{"formula": "AgCu2LiO4", "sg": "Pmm2", "xc": "rSCAN", "remark": "doubtful: it includes the strain energy of another functional's geometry", "enthalpy of mixing ΔH_mix from the Pmmm end members Cu3AgO4 and Li3AgO4 [meV atom⁻¹]": -94.72}